DFT results

MnMoO4 (P2/c), (001) surface, 4.7 Å film / DFT (LDA) (remark: not the ground state; doubtful) / largest local magnetic moment (spin contribution) 2.899 μB